| compound | space group | system | functional | remark | formation energy E_f [eV] |
|---|---|---|---|---|---|
| KZnLaH6 | P3m1 | neutral La vacancy, 54-atom cell, from the pure elements | DFT (r2SCAN) | - | 6.93 |
| monoclinic InAl5PAs5 | #8 | neutral indium on the aluminum site (site 3 of 5), 36 atoms per supercell, pure elements as reference | DFT (r2SCAN) | - | 0.57 |
| tetragonal Al4PSbAs2 | #82 | neutral arsenic vacancy defect (site 2 of 2), 32 atoms per supercell, pure elements as reference | DFT (r2SCAN) | - | 4.22 |
| cubic Sr3AsCl3 | #221 | neutral native chlorine interstitial, 28 atoms per supercell, pure elements as reference | DFT-PBEsol | - | -1.13 |
| orthorhombic ordered Ge1.5Si1.5N4 | #44 | neutral nitrogen vacancy defect (site 1 of 4), 28 atoms per supercell, pure elements as reference | vdW-DF-C09 | doubtful: it includes the strain energy of another functional's geometry | 4.33 |
| rhombohedral ordered Ge0.125Si0.875 | #160 | neutral interstitial lithium, +1% biaxial strain in the (0001) plane (cubic {111}), 32-atom supercell, referenced to the pure elements | SevenNet-0 (machine-learned potential) | - | -0.11 |
| tetragonal AlPS2Se2 | #81 | neutral aluminum on the phosphorus site, 24 atoms per supercell, pure elements as reference | SevenNet-l3i5 (machine-learned potential) | doubtful: it includes the strain energy of another functional's geometry | -0.43 |
| tetragonal ordered InP0.5As0.5 | #115 | neutral arsenic vacancy defect, 32 atoms per supercell, pure elements as reference | revPBE+D3(BJ) | doubtful: it includes the strain energy of another functional's geometry | 2.36 |
| orthorhombic Ba3ZrTi2O9 | #38 | neutral barium vacancy defect (site 1 of 2), 30 atoms per supercell, pure elements as reference | DFT (LDA) | doubtful: it includes the strain energy of another functional's geometry | 10.13 |
| trigonal CdGeNAs | #156 | neutral germanium vacancy defect, 36 atoms per supercell, pure elements as reference | DFT-PBE | doubtful | 3.39 |
| orthorhombic Ca3GeO | #74 | neutral oxygen vacancy defect, 30 atoms per supercell, pure elements as reference | DFT-PBEsol | - | 6.89 |
| Sn | P63/mmc | neutral Sn vacancy (site 1 of 2), 32-atom cell, from the pure elements | GFN1-xTB (tight binding) | - | 1.61 |